vacuum-separated ZrO<sub>2</sub> (111) slab containing 5 cation layers and constructed from the monoclinic structure (space group P21/c), each surface carrying 3 added H<sub>2</sub>O per 49 Å² by r2SCAN+rVV10 (remark: not checked against measurements) -> tensile surface stress along the 7.33 Å in-plane lattice vector (compression negative) 1.76 N/m, in-plane surface stress normal to the 7.33 Å lattice vector (positive = tensile) -0.35 N/m, magnitude of the shear component of the surface stress along the 7.33 Å axis 0.65 N/m